Computed values

r²SCAN run on cubic Nb (Im-3m), free-standing (110) nanofilm (thickness 1.17 nm), 5 atomic layers thick, top surface covered by an ordered oxygen overlayer at 6.4 atoms nm⁻² (remark: not checked against measurements) finished: adsorption energy per O atom (against ½ O2, negative if bound, without zero-point energy) = -4.66 eV